GFN1-xTB (tight binding) run on In4AlGa3P8 [P3m1] finished: max. Γ phonon freq. (computed cell) = 400.8 cm^-1
PBEsol run on Sc2InAl3N6 [P31m], C-for-N substitution (next to 3 Al and 1 In), 1-in-18 replacement finished: net magnetic moment of the simulation cell (spin only) = 0.999 μB, maximum site-projected spin moment = 0.247 μB
PBE0@PBE run on barium hydride chloride, (100) slab, ≈9 Å thick, Ba → Ca substitution at the outermost Ba sites finished: theoretical energy band gap = 5.91 eV
r2SCAN run on chalcopyrite CuGaSe2 [I-42d], (110) surface, 3.9 Å film finished: VBM depth below vacuum = 5.78 eV